Computed values

Task: estimate the r2SCAN ΔSCF on r2SCAN+rVV10 geometries result for an N atom (in C6H8N, which has no bond to the surface; bonded to 3 H and C; donating 3 H bonds to O) of reacted aniline (turned into C6H8N (with H from the slab, with no bond to the surface)) on GaN(0001), with OH on three in four of the top Ga atoms and H2O on the rest (coverage 0.95 per nm²) (remark: its lab check passed, but had no case like this; the slab has an unscreened polarization field; the surface is metastable, as it has a lower form; the slab's own field lowers the top's lines by roughly 0.2 eV against the substrate's; other products may be lower).
Answer: core-level N 1s binding energy (from the vacuum level of the adsorbate-free surface, calibrated to one measured line) 405.50 eV, core-level N 1s binding-energy shift (relative to the substrate's own line) 3.29 eV and initial-state part of the N 1s shift (relative to the substrate's own line) 1.35 eV

Task: estimate the DFT-PBEsol result for calcium oxide (CaO) (Fm-3m, No. 225) (tensile axis ∥ [100], all other σij = 0) (remark: not checked against measurements; in r2SCAN an instability sets in before the peak).
Answer: engineering tensile strain at the peak stress 17.5 %

Q: What does CCSD(T)//ωB97X-D3(BJ) give for the exchange reaction MoO2Br2(g) + GeH4(g) → MoH(O)2Br(g) + GeH3Br(g) (remark: not checked against measurements; its basis overbinds saddles with such heavy atoms, so the barrier is probably too low)?
A: The activation enthalpy at 298 K (from separated reactants, singlet path) is 118.6 kJ/mol.

Task: estimate the r2SCAN+rVV10 on r2SCAN geometries result for an extra W atom in amorphous Si4O5N2 (charge +3, Fermi level at mid-gap, mean over cells' lowest sites) (remark: not checked against measurements; a learned potential made the glass).
Answer: solution energy (against bulk W) 8.14 eV and solution energy (against a free W atom) -0.21 eV

Q: What does r2SCAN on r2SCAN+rVV10 geometries give for an N atom (in a molecule with no bond to the surface; bonded to N and C) of intact adsorbed benzotriazole on (0001) surface of ruthenium with every fcc hollow occupied by one hydrogen atom (θ = 0.99 nm⁻²) (remark: a charge-transfer final state, so the main line may lie higher)?
A: The Bader charge of N (with the core hole, counting its charge) is -0.76 e and the adsorbate's gain of Bader electrons with the core hole (which overstates the charge transfer) is 0.60.

Task: estimate the hybrid DFT (HSE06) result for the (Hf_Si–Cu_i) defect complex in alpha-quartz silica (P3221, No. 154) (most stable geometry for each charge state) (remark: the supercell may bias an open shell's anisotropy; not checked against measurements).
Answer: lowest principal value of the elastic dipole (positive if it expands the crystal) (charge +2, Fermi level at the valence band top) -3.4 eV, middle principal value of the elastic dipole (positive if it expands the crystal) (charge +2, Fermi level at the valence band top) 0.6 eV and highest principal value of the elastic dipole (positive if it expands the crystal) (charge +2, Fermi level at the valence band top) 10.9 eV

Task: estimate the PBEsol on HSE06 geometries result for the (N_O–N_O) defect complex in tetragonal rutile tin dioxide (charge -1, spin 1/2, about Cs symmetry, nucleus: Sn with 5 O at 2.05 to 2.08 Å and 1 N at 2.11 Å, 2.11 Å from the atom with the most spin, mean of 2 alike).
Answer: net spin on the atom (in its Voronoi cell) -0.004 electrons

Task: estimate the DD-PBE0 on HSE06 geometries result for the (N_O–V_Al) defect complex in theta-alumina (charge 0, spin 1, on the Al site with 4 O at a mean 1.77 Å and the O site with 3 Al at a mean 1.83 Å, about Cs symmetry, nucleus: O with 4 Al at 1.79 to 2.02 Å, 3.2 Å from the atom with the most spin).
Answer: isotropic ¹⁷O hyperfine coupling a -5.71 MHz, axial ¹⁷O hyperfine coupling b (A∥ = a + 2b) -1.04 MHz, quadrupole coupling eQVzz/h of ¹⁷O 0.81 MHz and net spin on the atom (in its Voronoi cell) 0.011 electrons

Q: What does DFT (r2SCAN) give for interstitial oxygen close to the interface of m-HfO2(001) with amorphous SiO2 (0.1 Å into the monoclinic HfO2 from interface 1, bonded to 1 O at charge +2, bonded to 2 Si at charge -2, Fermi level at the VBM of monoclinic HfO2, against O2 molecules) (remark: one site in one model; includes a wider rearrangement of the stack; its depth differs with its charge; not checked against measurements)?
A: The formation energy (charge -1) is 2.12 eV.

Task: estimate the r2SCAN+rVV10 result for a surface Si atom (bonded to 3 N and H; 0.3 Å below the adsorbate-free surface's top heavy atom) beside intact adsorbed GeH4 on clean β-Si3N4(0001) surface (θ = 0.67 nm⁻²) (remark: the surface is metastable, as it has a lower form; at best metastable, as a reacted form is lower).
Answer: shortest bond length Si-N 1.61 Å, longest bond length Si-N 1.78 Å and bond length Si-H 1.64 Å

Task: estimate the DD-r2SCAN result for Mn on Al's site in rhombohedral LaAlO3 (R-3c) (in its lowest form at each charge) (remark: rough, as the host's stress is far from linear; the supercell may bias an open shell's anisotropy; not checked against measurements).
Answer: slope of the formation energy with tensile biaxial strain in the (001) plane (charge -1, Fermi level at the valence band top) -301 meV/% and slope of the formation energy with tensile strain under uniaxial stress along [100] (charge -1, Fermi level at the valence band top) -71 meV/%

Q: What does LAK on r2SCAN geometries give for an O atom (bonded to 3 In and 1 Zn; 2.77 Å from the defect) at an O vacancy (charge +2; the missing O was bonded to 4 In; nearest metals In at 2.3 Å, In at 2.4 Å, In at 2.5 Å, In at 2.6 Å and Ga at 3.5 Å) in amorphous indium gallium zinc oxide with an atomic ratio of In:Ga:Zn = 3:1:2 (remark: such values missed their lab check; a learned potential made the glass)?
A: The quadrupole coupling C_Q of ¹⁷O is 3.36 MHz.